Calculated properties

Cu [Fm-3m], Mn-C pair (Mn on Cu's site and interstitial C), 108-site supercell; RPBE on rescaled r2SCAN geometries (remark: not checked against measurements); binding energy (of the most stable configuration found, positive if they attract) 0.550 eV